Computed values

* orthorhombic SrAg2Au3 (No. 65): revPBE (remark: doubtful: it includes the strain energy of another functional's geometry) energy of mixing from SrAg5 and SrAu5 in the P6/mmm structure -47.86 meV/atom